formula  symmetry  system  theory  result
La4Ge2I3  P-3m1  -  r2SCAN+rVV10  bulk modulus 31 GPa
Rb3FeO3  C2/m  -  r2SCAN+U  density 4.23 g/cm³; energy above competing phases -1 meV/atom
orthorhombic Cd2ZnSe3  Imm2, orthorhombic  -  G0W0@r2SCAN (with r2SCAN's spin-orbit coupling added)  theoretical least direct gap by G0W0 with spin-orbit coupling 1.77 eV; theoretical excess of the least direct gap over the band gap by G0W0 with spin-orbit coupling 0.00 eV
orthorhombic SrMgH4  Cmc21, orthorhombic  -  r2SCAN meta-GGA  magnetic moment 0.00 μB/atom
Hg2WO4  C2/c  temperature: 900, bands: hse06, doping: 19  Boltzmann transport with scattering in proportion to the density of states (r2SCAN's bands fitted to HSE06's, with spin-orbit coupling)  Seebeck coefficient with 10¹⁹ electrons per cm³ at 900 K, with scattering in proportion to the density of states -457 μV/K; Seebeck coefficient with 10¹⁹ holes per cm³ at 900 K, with scattering in proportion to the density of states 422 μV/K
orthorhombic Zr4N  Cmce, orthorhombic  (041) surface  r2SCAN meta-GGA  surface energy 1.88 J/m2
hexagonal Tc2N  P63/mmc, hexagonal  -  rev-vdW-DF2  volume 11.2 Å³/atom
shandite Rh3Sn2S2  R-3m, rhombohedral  -  r2SCAN+rVV10  theoretical band gap 0.00 eV